First-principles data

MgCd3F8 (Pm-3m)
functional: PBEsol
volume per atom: 12.3 Å^3/atom

NbMoN$_2$ (Pmm2), N-site C (C$_{\mathrm{N}}$) (next to 2 Mo and 4 Nb), 12.5% C doping
functional: PBE
density of states within about 0.4 eV of the Fermi energy: 0.336 states/eV per atom

TaMoN$_2$ (P$\bar{3}$m1), (10$\bar{1}$0) surface, 10.0 Å thick film
functional: PET-OMAD-S (machine-learned potential)
γ$_{surf}$: 1.93 J/m^2

Pd$_2$Si (P31m), Si-site Bi (Bi$_{\mathrm{Si}}$) (site 2 of 2), substituted fraction x = 1/9
functional: LDA
remark: doubtful: it includes the strain energy of another functional's geometry
energy of substitution: 3.18 eV

Cd$_2$HgS$_2$Se (P3m1), (11$\bar{2}$0) surface, 6.4 Å thick film
functional: PBE
electron affinity (EA): 4.40 eV

GaAl$_4$P$_5$ (Cm), Al-site Si (Si$_{\mathrm{Al}}$) (site 1 of 2), substituted fraction x = 1/12
functional: r2SCAN
lattice parameter a: 6.712 Å
unit cell dimension b: 19.24 Å
c: 3.854 Å
mean dopant-site bond length (CN = 4): 2.283 Å
relative change in volume per atom: -1.190 %

FeCoNi (Imm2)
functional: EAM (force field)
remark: without LO-TO splitting
top zone-centre optical mode: 265 cm⁻¹

Na$_2$SeO$_3$ (P321), neutral Na vacancy defect (Vac$_{\mathrm{Na}}$) (site 2 of 3), 36-atom simulation cell
functional: PBEsol
net magnetic moment of the simulation cell (spin only): 0.999 μB
maximum atom-resolved spin moment: 0.095 μB

LiNbO$_2$ (P6$_3$/mmc), O-site F (F$_{\mathrm{O}}$), substituted fraction x = 1/16
functional: optB88-vdW
remark: doubtful
net magnetic moment of the simulation cell (spin only): 0.122 μB
maximum atom-resolved spin moment: 0.032 μB

InGaAsP (P3m1)
functional: PBEsol
remark: doubtful: the gap is so narrow that the bands may be crossed or inverted
computed smallest direct gap: 0.064 eV

wurtzite InN, (10$\bar{1}$0) surface, 6.2 Å thick film
functional: r2SCAN
E$_{vac}$ − E$_{VBM}$: 5.26 eV

KNaLi$_2$Te$_2$ (Pmma), (110) surface, 7.0 Å thick film
functional: PBEsol
E$_{vac}$ − E$_{VBM}$: 4.45 eV

ZrSn$_2$Se$_5$S, two-dimensional crystal
functional: PBE
E$_{vac}$ − E$_{VBM}$: 5.86 eV

PbZr$_3$O$_8$ (Cmmm)
functional: PBEsol
E$_f$: -2.83 eV/atom

ZrSiS (P4/nmm)
functional: LAK
remark: doubtful: it includes the strain energy of another functional's geometry
E$_f$: -1.24 eV/atom

TiMo (Cmme), (010) surface, 6.8 Å thick film
functional: LDA
γ$_{surf}$: 2.56 J/m^2

Bi$_3$SbTe$_6$ (Cm), two-dimensional crystal, layer count 1
functional: HSE06@PBE
computed smallest direct gap: 1.567 eV

LiCu$_2$F$_5$ (Cmcm), (001) surface, 14.6 Å thick film
functional: r2SCAN
net magnetization: 0.25 μB/atom

HfTe$_5$ (Cmcm), two-dimensional crystal, 2-layer stack
functional: PBEsol
WF: 4.29 eV

rutile ZnF$_2$, (110) surface, 13.3 Å thick film
functional: HSE06@PBE
computed smallest direct gap: 5.533 eV
lab value: bulk ZnF2 (P42/mnm): band gap 7.0 eV

Sn$_3$ZnO$_4$ (Pmm2), two-dimensional crystal, 2-layer stack
functional: HSE06@PBE
remark: doubtful
E$_{vac}$ − E$_{VBM}$: 4.46 eV

wurtzite CdSe, (10$\bar{1}$0) surface, 11.4 Å thick film
functional: HSE06@PBE
computed bandgap: 1.84 eV
lab value: bulk CdSe (P63mc): band gap 1.8 eV (0 K)

Hg$_4$Se$_3$S (P$\bar{4}$3m)
functional: PBEsol
volume per atom: 28.1 Å^3/atom

Hf2SSeTe2 (Cm), As replacing S (As_S) (site 2 of 2), 1 in 4
functional: optB88-vdW
density of states within about 0.4 eV of the Fermi energy: 0.200 states/eV per atom